Simulation summary

compound & system & method & remark & result \\
\hline
β-Si$_3$N$_4$(0001) covered with NH$_2$ (6.0 nm⁻²) and NH (6.0 nm⁻²) & band of the bend of NH bonded to two Si (mixed with the antisymmetric Si-N stretch of NH bonded to two Si; the 2nd highest in wavenumber of 3 such; one mode per cell) at the reacting site before the step N-HfCl3* + NH3 → N-HfCl2(NH2)* + HCl (earlier: HfCl4 binds at N-H and loses Cl as HCl), lateral cell size 1.5 nm² & r2SCAN+rVV10 & such values missed their lab check in r2SCAN+rVV10 & harmonic frequency 1170 cm-1; vibrational wavenumber in the harmonic approximation with hydrogen exchanged for deuterium 1013 cm-1 \\
m-HfO$_2$ & defect pair of a Ta dopant on a Hf site and a Si dopant on a Hf site (Ta$_{Hf}$–Si$_{Hf}$), charge 0, C1 symmetry, local vibrational mode: the 2nd highest of 2, mainly a stretch of O-Si & RPBE at r2SCAN's lattice & its lab check passed, but had no case like this; may lie within the host's longitudinal optical band & harmonic vibrational frequency 794 cm-1 \\